Calculated properties

Formula; Space group; Case; Method; Remark; Result
V2GeC; P63/mmc; (10-11) surface, ending in V over C; DFT (r2SCAN); -; vacuum work function 3.66 eV
hexagonal GaN; -; Fe_Ga-O_N pair; hybrid DFT (HSE06); -; "(0/1+) charge transition level above the VBM 1.94 eV; (0/1+) charge transition level below the CBM 1.26 eV"
triclinic TiZr₃Sr₄O₁₂; P1̄; point defect V_O, site 2i at 0.44 0.49 0.26, in the growth that favours it most; r2SCAN with HSE06 band edges; further charges may be stable; "formation energy E_f of the defect with charge +2 for a Fermi level at the top of the valence band -6.88 eV; formation energy E_f of the defect with charge 0 for a Fermi level at the top of the valence band 1.33 eV"
(011̄2)-oriented rhombohedral AlFeF₆ surface; R3̄; top layer F, then 2 F, from the bulk band edges; hybrid DFT (HSE06); -; ionization potential 12.75 eV
ErAgPb; P-62m; (10-10) surface, ending in half a plane of ErAgPb over Ag; DFT (r2SCAN); -; vacuum work function 3.71 eV
monoclinic Sn₂Zn₂AsP₃; C2; point defect V_As; r2SCAN with HSE06 band edges; -; "number of unpaired electrons in the +1 charge state 0.00; number of unpaired electrons in the 0 charge state 1; number of unpaired electrons in the -1 charge state 0.00"
monoclinic Ag₃SbSe₂S₂; C2; point defect W_Sb; DD-RSH-CAM; further charges may be stable; "(0/1+) charge transition level above the VBM 1.24 eV; (0/1+) charge transition level below the CBM 0.02 eV"
zinc blende Ge₀.₅Si₀.₅; F4̄3m; point defect Au_Ge; r2SCAN with HSE06 band edges; further charges may be stable; "number of unpaired electrons in the 0 charge state 1; number of unpaired electrons in the -1 charge state 0.00; number of unpaired electrons in the -2 charge state 1"
YVₓAl₁₋ₓO₃ (x = 0.875); Pnma; chemically disordered alloy; r2SCAN+U; -; average volume per atom 11.2 Å^3/atom
(111)-oriented cubic Ru₃ZrC surface; Pm3̄m; top layer half a plane of C, then ZrRu₃; DFT (r2SCAN); -; scalar surface stress ½ Tr f (positive if tensile) 1.7 N/m
(001)-oriented orthorhombic CuScY surface; Pnma; top layer Y, then Cu; DFT (r2SCAN); -; vacuum work function 2.69 eV
rhombohedral ZrBaO₃; R3̄c; point defect Dy_Ba, in the growth that favours it most; r2SCAN with HSE06 band edges; further charges may be stable; defect formation energy with EF halfway between the VBM and CBM -0.36 eV
cubic ordered Cd₀.₂₅Zn₀.₇₅Te; P4̄3m; point defect V_Te⁰, Te-rich; r2SCAN+rVV10; -; "unrelaxed defect formation energy 4.26 eV; change in net magnetic moment 0.0 Bohr magnetons"
(112̄0)-oriented hexagonal GaRhZr surface; P6̄2m; top layer 2 Ga, then 3 Rh; DFT (r2SCAN); -; vacuum work function 4.28 eV
L10 PtNi; -; Si at infinite dilution; DFT (r2SCAN); "it replaces Ni; with a chemical potential of -0.16 eV for the replaced atom"; heat of solution with respect to the pure elemental solute -1.53 eV
trigonal ZnBaO₂; P3₁21; point defect N_O; r2SCAN with HSE06 band edges; -; "number of unpaired electrons in the +3 charge state 2; number of unpaired electrons in the +1 charge state 2; number of unpaired electrons in the 0 charge state 1; number of unpaired electrons in the -1 charge state 0.00"